First-principles data

Calculations on a (11-20) slab of As1 Au1 C2 Ti4 (P-6m2) (6.2 Å thick) with r2SCAN+SOC yield a work function of 3.8 eV.
Calculations on Ba1 Cd2 Rb2 S4 (C2/m) with WC yield a calculated band gap of 1.6 eV.